DFT results

[GGA-PBEsol] Pt2Se3Te, neutral vacant Te site in a sheet, 24-atom simulation cell, with respect to the elemental phases (remark: doubtful: it includes the strain energy of another functional's geometry): formation energy = 1.91 eV
[vdW-DF-cx] zinc blende gallium antimonide [F-43m], neutral Li at an interstitial site, in the antimony-rich limit, using a cell of 32 atoms (remark: doubtful: it includes the strain energy of another functional's geometry): formation energy = 0.13 eV
[r²SCAN] Cu3TeS3Cl [Cm], neutral vacant Cu site (site 1 of 2), biaxially strained by +0.5% in the (11-20) plane, supercell of 32 atoms, pure-element chemical potentials (remark: doubtful: it includes the strain energy of another functional's geometry): formation energy = 0.66 eV
[SCAN] Hg2SSe [P-4m2], neutral Hg on the S site, 32-atom simulation cell, with respect to the elemental phases (remark: doubtful: it includes the strain energy of another functional's geometry): formation energy = 1.91 eV
[PET-MAD-S 1.6 (machine-learned potential)] CuAuSn [I4/mmm], neutral Au on the Cu site, 30-atom simulation cell, with respect to the elemental phases: formation energy = 0.15 eV
[DFT-LDA] SnSi4C5 [R3m], neutral vacant Si site (site 4 of 4), 40-atom simulation cell, with respect to the elemental phases (remark: doubtful: it includes the strain energy of another functional's geometry): formation energy = 7.29 eV
[r²SCAN] CdZnTe2 [R3m], neutral vacant Zn site, 28-atom simulation cell, with respect to the elemental phases: formation energy = 2.69 eV
[DFT-LDA] GeSb2Se4 [R-3m], neutral vacant Ge site, 28-atom simulation cell, with respect to the elemental phases (remark: doubtful): formation energy = 1.08 eV
[PBE+D3(BJ)] MgZn5S3Te3 [Pm], neutral vacant Te site (site 2 of 3), 24-atom simulation cell, with respect to the elemental phases (remark: doubtful: it includes the strain energy of another functional's geometry): formation energy = 3.52 eV
[SevenNet-l3i5 (machine-learned potential)] LaAgF4 [R-3m], neutral Ag vacancy, 24-atom cell, from the pure elements: formation energy = 0.73 eV
[PET-OMat-S (machine-learned potential)] CoCu2Al [R-3m], neutral Cu vacancy, 36-atom cell, from the pure elements: formation energy = 1.14 eV
[PW91] HfZrSi2O8 [I-4], neutral Hf on the Si site (site 2 of 2), 24-atom simulation cell, with respect to the elemental phases (remark: doubtful: it includes the strain energy of another functional's geometry): formation energy = -1.33 eV
[r²SCAN] Y3Sc2InP6 [P3m1], neutral vacant Y site (site 3 of 3), 48-atom simulation cell, with respect to the elemental phases: formation energy = 6.63 eV
[revPBE] Sn2GeSiO8 [Cmmm], neutral vacant Sn site, 24-atom simulation cell, with respect to the elemental phases (remark: doubtful: it includes the strain energy of another functional's geometry): formation energy = 9.03 eV
[PBEsol+D3] Ga6P5As [Pmm2], neutral As-on-P antisite (site 2 of 3), 24-atom cell, from the pure elements (remark: doubtful: it includes the strain energy of another functional's geometry): formation energy = 0.11 eV
[DFT-LDA] SnSi4Ge5 [R3m], neutral vacant Si site (site 1 of 4), 30-atom simulation cell, with respect to the elemental phases: formation energy = 2.70 eV